cesium strontium iodide (Cmcm); r²SCAN; formation energy -1.92 eV per atom
LaMg3N3 (P2/c); r²SCAN; formation energy -1.03 eV per atom
Mg3IrO5 (C2/m); r²SCAN; formation energy -2.19 eV per atom
BaLaMoReO6 (C2/m); HSE; formation energy -2.40 eV per atom